DFT results

| formula | space group | experimental value | theory | formation energy per atom [eV per atom] |
|---|---|---|---|---|
| ZnMoO₄ | I-4, #82 | ZnMoO4 (P-1): formation enthalpy -1139.7 kJ/mol, or -1.9687 eV/atom | r2SCAN+U | -1.85 |
| tetragonal PbTiO₃ | - | formation enthalpy -1195 kJ/mol (298 K) | r2SCAN+rVV10 | -2.60 |